Calculated properties

In-Ga-Zn oxide (amorphous, 1:1:2 metal atomic ratio), Zn atom (neighbours O at 1.90, 1.95 and 1.96 Å; H at 1.71 Å; nearest metal Ga at 2.85 Å; 1.71 Å from the defect) at interstitial H (charge -1; as H on metal; nearest metals Zn at 1.7 Å, Ga at 1.7 Å, Zn at 2.6 Å, Ga at 3.2 Å and In at 3.3 Å) by r2SCAN meta-GGA (remark: not checked against measurements; a learned potential made the glass; usually not the lowest form at this charge; includes a lasting rearrangement of the glass; without the cell's charged background, about 0.2 eV higher per unit of positive charge; with the core hole its sign may differ) → Zn 1s binding energy shift in the initial-state approximation, relative to the Zn mean in the pristine film 0.24 eV, ΔE_B(Zn 1s, initial state) with respect to the same site in the defect-free cell 0.53 eV
(0001) surface of β-Si3N4 covered with NH2 (6.0 nm⁻²) and NH (6.0 nm⁻²), reaction N-H* + InCl3 → N-InCl2* + HCl (first ligand exchange), slab area 1.50 nm² per cell by r²SCAN+rVV10 (remark: not checked against measurements) → E_ads before reaction (negative = bound) -2.03 eV, E(separated products) − E(separated reactants) -0.18 eV, reaction energy from separated reactants to separated products at the most favorable site found -0.67 eV, reaction energy from isolated reactants to adsorbed products (before desorption) -1.23 eV, volatile by-product desorption energy 1.05 eV
zinc blende Al0.75Sc0.25N with As on 4.17% of the anion sites, stress-free, one quasi-random Al36Sc12N46As2 cell by r²SCAN+rVV10 → Q_Bader(Al), mean 2.47 e, Q_Bader(Sc), mean 1.88 e, Q_Bader(N), mean -2.33 e, Q_Bader(As), mean -2.27 e
elementary step COH* + * → OH* + C* on Rh(100) by rev-vdW-DF2 (remark: this method missed its lab check) → forward barrier E_a,fwd, referenced to the adsorbed reactant 1.14 eV
interstitial oxygen in amorphous InGaZnO4, averaged over sites by HSE06 (relaxed in HSE06) (remark: a learned potential made the glass; not checked against measurements; it may sooner change its charge at most sites; a lower hop is often missed) → lowest single-hop barrier (charge 0, the O-O bond passes to another pair of O) 1.31 eV
gaseous Cr(CO)4(OH2), name: aquatetracarbonylchromium by binary-encounter-Bethe (BEB) theory on Hartree-Fock orbitals with an ωB97M-V threshold (remark: not checked against measurements; its ionization threshold is unsure) → peak total electron-impact ionisation cross-section 16.9 Å², electron ionization (EI) cross-section peak energy 96 eV
thermal ALD of ScSi on Sc/Si-terminated ScSi(010) (axes c < a < b) from ScCp3, then Si2Cl6, then H2, doses: 10 Pa for 2 s then 100 Pa for 10 s then 100 Pa for 10 s, with 5 s purges by a mean-field microkinetic model on optB88-vdW//rev-vdW-DF2 (worse than guessing on published processes) (remark: this model missed its lab check; the model has no silicide that is richer in Si; the precursor already loosens a ligand as it lands; the model has no sink for the precursor's carbon, so any that stays limits growth; some by-products' volatility is assumed; no growth of ScSi, with solid C favoured; that may be false, as this functional puts deposition too far uphill) → net Sc atom uptake per ALD cycle at 400 °C 0.14 atoms/nm²
shorted MFM stack of RuAl(110)/o-Hf0.5Zr0.5O2(001) (Pca21)/RuAl(110), 8 cation planes thick, ordered alloy, CsCl-type RuAl strained to fit the film, abrupt single-domain model, polarization counted from cubic fluorite, with 1 O added for each outermost cation at its top interface, polarized toward the top interface by TASK on r²SCAN+rVV10 geometries (remark: not checked against measurements) → out-of-plane E-field in the film (negative if depolarizing) -0.6 MV/cm
clean (010) surface of β-Ga2O3, surface Ga atom (bonded to 5 O; 1.7 Å below the adsorbate-free surface's top heavy atom) beside reacted AlCl3 (split into AlCl2 (on Ga and O) and Cl (on Ga)), coverage 0.73 × 10¹⁴ cm⁻² by r²SCAN on r²SCAN+rVV10 geometries (remark: the surface is metastable, as it has a lower form; other products may be lower) → Ga Bader charge (ground state) 1.94 e, net Bader charge of the core-ionized gallium atom, core-hole charge included 2.32 e
In3AlAs4 (space group P-43m), K on Al's site, an ordered alloy by DD-RSH-CAM (remark: a charge may not be stable) → zero-phonon line energy E_ZPL for capture of an electron by the defect with charge 0 0.61 eV, relaxation energy for electron capture in charge state 0 0.25 eV, average phonon energy ⟨ħω⟩ for electron trapping at a defect of charge 0 11 meV, lower bound on the electron–phonon coupling strength (Huang–Rhys S) for electron capture at defect charge 0 21.9, classical barrier for electron capture by multiphonon emission at a center of charge 0 0.13 eV, peak photon energy emitted if electron capture by the 0 charge state is radiative 0.36 eV
Ru (elemental ruthenium) (space group No. 194), pair of nitrogen and oxygen interstitials, separated by 2.23 Å, 1 host atom adjacent to both, 4 Ru around N, 4 Ru around O, 96-site supercell by r2SCAN meta-GGA → relaxation volume change ΔV_rel on pairing 1.2 Å^3, largest shift in position of any host atom 0.35 Å, Bader charge on N -0.99 e, nearest N–Ru separation 1.84 Å, Bader charge on O -0.95 e, nearest O–Ru separation 1.85 Å
a Si vacancy near the interface of SiO2 on 4H-SiC(1-100), 1.9 Å into the 4H-SiC from interface 1, at a site bonded to 4 C by HISS (remark: one site in one model; the defect moves or rebonds away from this site; its rebonding leaves an atom further out short of a bond; a broken-symmetry spin state; the same calculation in HSE06 missed its lab check) → ε(+1/0) − E_VBM, 4H-SiC 2.16 eV
combined attack of H3PO4(aq) and H3O⁺(aq) that cleaves the Si–N bond in silicon nitride modeled as the cluster Si(OH)3-NHSi(OH)3, 3 extra explicit H2O, [preassociated etchant] = 1 M, associative mechanism by r²SCAN-D4/SMD//B3LYP-D4 (remark: this method missed its lab check; the change with temperature is unreliable; ωB97M-V's Si-N barriers are far below those from measured etch rates) → log10 of the per-bond transition state theory rate in s⁻¹ at 80 °C with 1 M preformed etchant complex 4.8, log10 of the per-bond transition state theory rate in s⁻¹ at 160 °C with 1 M preformed etchant complex 3.9
reactant complex of the gas-phase reaction Hf(MeCp)2(CH3)2 + HOSiH2OSiH2OH → Hf(OSiH2OSiH2OH)(MeCp)2(CH3) + CH4, singlet; path: direct proton transfer from the second OH; second reactant: a molecular model of a pair of neighbouring silanols; surface modeled: silica by ωB97X-D3(BJ) → length of the Hf–C bond that is cleaved in the reaction 2.27 Å, hafnium-carbon bond order from Mayer analysis for the bond that the reaction breaks 1.05, H-O distance (shorter bond that the reaction breaks) 0.96 Å, H-O Mayer bond order (shorter bond that the reaction breaks) 0.92, H-O distance (longer bond that the reaction breaks) 0.97 Å, H-O Mayer bond order (longer bond that the reaction breaks) 0.91
O-site C with added H close to the a-SiO2/a-InGaZnO4 interface, 4.0 Å deep in a-InGaZnO4, measured from interface 1 by HSE06 hybrid DFT (remark: one site in one model; its depth differs with its charge) → total spin magnetisation in charge state +4 1 μB, largest atomic Hirshfeld spin population, on In, charge state +4 0.40 μB
an adlayer of atomic Cl on Al/Cu-terminated η2-CuAl(001) (axes b < c < a), 1.23 nm² cell by rev-vdW-DF2 (remark: not checked against measurements; the surface itself rearranges) → E_f per adsorbate at 8.1 nm⁻² (average, referenced to Cl2(g)) -2.25 eV, E_f per adsorbate at 9.7 nm⁻² (average, referenced to Cl2(g)) -2.12 eV